Calculated properties

formula & space group & system & method & remark & total magnetic moment per atom [Bohr magnetons per atom] \\
\hline
ilmenite (TiFeO$_3$) & - & [0001] axis strained uniaxially by +2% & DFT-PBE & - & 0.80 \\
TaMnC & I$\bar{4}$m2 & - & DFT-PBE & not the ground state & 0.69 \\
MnRu$_3$Pt$_2$Pd$_2$ & Pmmm & - & DFT-PBE & not the ground state & 0.16 \\
NiSnNb2O8 & C2/m & -0.5% biaxial strain in the (001) plane & PBE+U & - & 0.17 \\
MnS & - & 2D slab & DFT-PBE & - & 0.63 \\
VNbMo$_2$O$_{10}$ & P4mm & shear strain of +2.4% between the [001] and [100] directions & DFT-r2SCAN & - & 0.01 \\
SbFeO$_2$F$_2$ & C2/c & under an applied pressure of 2 GPa & DFT-r2SCAN & - & 0.00 \\
Sr2Mn2O5 & Pbam & -0.75% biaxial strain in the (010) plane & DFT-r2SCAN & not the ground state & 0.89 \\
MnFe$_3$Ge$_8$ & C222 & [010] axis strained uniaxially by +2% & DFT-PBE & - & 0.36 \\
B1 CrN & - & - & DFT-PBEsol & not the ground state & 0.91 \\
NiVAs$_2$ & Pmn2$_1$ & [100] axis strained uniaxially by -0.8% & DFT-PBEsol & - & 0.18 \\
CsCaMnO3 & Cmce & - & DFT-r2SCAN & - & 0.67 \\